amorphous mixed oxide of indium, gallium and zinc in the atomic proportions 10:1:1, Ga atom (bonded to 4 O; 3.66 Å from the defect) at an O vacancy holding two H (charge 0; as two H on metals; the missing O was bonded to 3 In and 1 Ga; nearest metals Ga at 1.8 Å, In at 2.3 Å, In at 2.4 Å, In at 2.5 Å and In at 3.6 Å)
functional: DFT (r2SCAN)
remark: not checked against measurements; a learned potential made the glass; includes a lasting rearrangement of the glass; with the core hole its sign may differ
initial-state Ga 1s binding-energy shift (relative to its element's mean in the defect-free film): 0.24 eV
initial-state Ga 1s binding-energy shift (relative to the same atom without the defect): -0.14 eV

am-Ga2O3, Ga atom (bonded to 5 O; 3.77 Å from the defect) at interstitial H (charge -1; as a hydroxyl; nearest metals Ga at 2.4 Å, Ga at 2.6 Å, Ga at 3.0 Å, Ga at 3.4 Å and Ga at 3.4 Å)
functional: DFT (r2SCAN)
remark: not checked against measurements; a learned potential made the glass; metals trap two of the electrons; includes a lasting rearrangement of the glass; without the cell's charged background, about 0.2 eV higher per unit of positive charge; with the core hole its sign may differ
initial-state Ga 1s binding-energy shift (relative to its element's mean in the defect-free film): 0.15 eV
initial-state Ga 1s binding-energy shift (relative to the same atom without the defect): 0.05 eV

amorphous mixed oxide of indium, gallium and zinc in the atomic proportions 1:4:1, Ga atom (bonded to 4 O; 3.90 Å from the defect) at an O vacancy (charge +2; the missing O was bonded to 1 In, 1 Ga and 1 Zn; nearest metals Zn at 2.2 Å, In at 2.4 Å, Ga at 2.7 Å, Ga at 3.2 Å and Ga at 3.8 Å)
functional: DFT (r2SCAN)
remark: not checked against measurements; a learned potential made the glass; without the cell's charged background, about 0.2 eV higher per unit of positive charge; with the core hole its sign may differ
initial-state Ga 1s binding-energy shift (relative to its element's mean in the defect-free film): -0.12 eV
initial-state Ga 1s binding-energy shift (relative to the same atom without the defect): -0.17 eV

amorphous In-Ga-Zn oxide (In:Ga:Zn = 1:3:6), Ga atom (bonded to 4 O; 3.36 Å from the defect) at interstitial H (charge -1; as a hydroxyl; nearest metals Zn at 2.3 Å, Zn at 2.3 Å, Zn at 2.6 Å, Zn at 2.7 Å and In at 2.8 Å)
functional: DFT (r2SCAN)
remark: not checked against measurements; a learned potential made the glass; metals trap two of the electrons, and in HSE06 such forms are almost never as stable as charge +1; without the cell's charged background, about 0.2 eV higher per unit of positive charge; with the core hole its sign may differ
initial-state Ga 1s binding-energy shift (relative to its element's mean in the defect-free film): -0.18 eV
initial-state Ga 1s binding-energy shift (relative to the same atom without the defect): -0.10 eV

amorphous gallium-zinc oxide (1:2 Ga:Zn), Ga atom (neighbours O at 1.84, 1.87, 1.88 and 1.88 Å; nearest metal Zn at 2.87 Å; 2.49 Å from the defect) at interstitial H (charge +1; as a hydroxyl; nearest metals Zn at 2.3 Å, Zn at 2.4 Å, Ga at 2.5 Å, Zn at 2.8 Å and Zn at 3.0 Å)
functional: DFT (r2SCAN)
remark: not checked against measurements; a learned potential made the glass; without the cell's charged background, about 0.2 eV higher per unit of positive charge; with the core hole its sign may differ
initial-state Ga 1s binding-energy shift (relative to its element's mean in the defect-free film): 0.35 eV
initial-state Ga 1s binding-energy shift (relative to the same atom without the defect): -0.14 eV

am-InGaZnO4, Ga atom (bonded to 4 O; 3.23 Å from the defect) at interstitial H (charge +1; as a hydroxyl; nearest metals Ga at 2.5 Å, Ga at 2.5 Å, In at 2.8 Å, In at 2.8 Å and Ga at 3.2 Å)
functional: DFT (r2SCAN)
remark: not checked against measurements; a learned potential made the glass; includes a lasting rearrangement of the glass; without the cell's charged background, about 0.2 eV higher per unit of positive charge; with the core hole its sign may differ
initial-state Ga 1s binding-energy shift (relative to its element's mean in the defect-free film): 0.08 eV
initial-state Ga 1s binding-energy shift (relative to the same atom without the defect): -0.16 eV

amorphous In-Ga oxide (In:Ga = 1:2), Ga atom (bonded to 5 O; 2.35 Å from the defect) at interstitial H (charge +1; as a hydroxyl; nearest metals Ga at 2.3 Å, Ga at 2.4 Å, In at 2.8 Å, Ga at 3.0 Å and Ga at 3.0 Å)
functional: DFT (r2SCAN)
remark: not checked against measurements; a learned potential made the glass; without the cell's charged background, about 0.2 eV higher per unit of positive charge; with the core hole its sign may differ
initial-state Ga 1s binding-energy shift (relative to its element's mean in the defect-free film): 0.17 eV
initial-state Ga 1s binding-energy shift (relative to the same atom without the defect): 0.33 eV

amorphous mixed oxide of indium, gallium and zinc in the atomic proportions 1:2:1, Ga atom (bonded to 4 O; 3.72 Å from the defect) at an O vacancy holding one H (charge +1; as H on metal; the missing O was bonded to 1 In, 1 Ga and 1 Zn; nearest metals Ga at 1.8 Å, Zn at 2.3 Å, In at 2.6 Å, Ga at 3.2 Å and Zn at 3.3 Å)
functional: DFT (r2SCAN)
remark: not checked against measurements; a learned potential made the glass; without the cell's charged background, about 0.2 eV higher per unit of positive charge; with the core hole its sign may differ
initial-state Ga 1s binding-energy shift (relative to its element's mean in the defect-free film): 0.12 eV
initial-state Ga 1s binding-energy shift (relative to the same atom without the defect): 0.13 eV